Simulation summary

| compound | symmetry | lab value | theory | result |
|---|---|---|---|---|
| hexagonal BaCuGe | P6$_3$/mmc, hexagonal | - | r2SCAN | net magnetic moment 0.00 μB per atom |
| CaTa2O6 | Pmmn | CaTa2O6 (phase not stated): band gap 4.0 eV | r2SCAN | theoretical band gap 3.66 eV |
| monoclinic V$_2$O$_3$F | Pc, monoclinic | - | PBE+U | volume 10.6 Å³ per atom |
| Li2TiO3 | Fddd | - | r2SCAN | bulk modulus 125 GPa |
| Li2PrZrSb3 | R3m | - | the learned potential PET-OMat, at its own relaxed structure and not DFT's | volume in a learned potential, at its own relaxed structure 26.20 Å³ per atom; formation energy in a learned potential, at its own relaxed structures -0.717 eV per atom; energy above rivals in a learned potential, at its own relaxed structures 92 meV per atom |
| GdLuGa2Al4 | P4/mmm | - | r2SCAN | net magnetic moment 0.00 μB per atom |
| Ta2O3Cl3 | P4/mmm | - | r2SCAN | density 3.56 g/cm³; energy above competing phases 14 meV/atom; cohesive energy 5.91 eV/atom |
| orthorhombic Cu$_4$AsTe$_3$ | Cmm2, orthorhombic | - | PBEsol | volume 20.5 Å³ per atom |